According to B3LYP-D4/C-PCM with 12 explicit outer waters, aqueous [Mn(C6H4O2)(H2O)4] (octahedral, sextet, ligand bound by 2 phenolic O; ligand, in any protonation state: catecholate) has a mean bond length from Mn to the ligand's phenolic O of 2.152 Å, a mean bond length from Mn to water of 2.251 Å, a number of hydrogen bonds donated to the outer waters of 7 and a number of hydrogen bonds accepted from the outer waters of 5.